Q: What does TASK give for Li2BaSnO4 (space group I-42m) (remark: doubtful)?
A: The mh* (harmonic average over directions) is 1.715 m_0.